First-principles data

When zinc tin antimonide (ZnSnSb2) [I-42d, no. 122] is calculated with r2SCAN+rVV10, the average electron effective mass is 0.03 m₀. Measurements on ZnSnSb2 (phase not stated) find an electron mass of 0.025 m_e (300 K).

We ran r²SCAN on yttrium hafnium cobalt arsenide (YHfCoAs2) [P6_3mc, no. 186] and found that its average electron effective mass is 0.54 m₀.

We ran r2SCAN+rVV10 on potassium plutonium chloride (K2Pu3Cl8) [C2/m, no. 12] and found that its average electron effective mass is 4.20 m₀.

We ran r²SCAN on copper indium titanium selenide (Cu3InTiSe4) [P2_1/m, no. 11] and found that its average electron effective mass is 1.20 m₀.

We ran r²SCAN on NaAg(CO3)2 [R-3, no. 148] and found that its average electron effective mass is 7.60 m₀.

When (HCl)(HI) [Cm, no. 8] is calculated with r2SCAN+rVV10, the average electron effective mass is 0.69 m₀.

When MnMoO3(SeO3)·H2O [P-1, no. 2] is calculated with r2SCAN+U, the average electron effective mass is 6.00 m₀.

When RbCrUO6(NO3) [P21/c] is calculated with r²SCAN, the average electron effective mass is 15.00 m₀.

We ran r²SCAN on potassium lanthanum plutonium oxide (K3La3PuO8) [R-3m, no. 166] and found that its average electron effective mass is 9.10 m₀.

When NaCaBr2Cl [Cmcm, no. 63] is calculated with r2SCAN+rVV10, the average electron effective mass is 0.78 m₀.

We ran r²SCAN on thallium ruthenium tungsten oxide (Tl2RuW3O12) [C2/m, no. 12] and found that its average electron effective mass is 2.30 m₀.

We ran r2SCAN+U on kosmochlor (NaCrSi2O6) and found that its average electron effective mass is 3.20 m₀.